{"compound": "HCOOH* → CHOH* + O* on Ru(0001) precovered with 2.0 CH2CHCHCH2/nm²", "system": "slab area 1.02 × 10⁻¹⁴ cm² per cell", "method": "rev-vdW-DF2", "remark": "this method missed its lab check on clean surfaces' barriers; an adsorbed state may be short-lived", "reverse activation barrier from the separately adsorbed products [eV]": 1.18}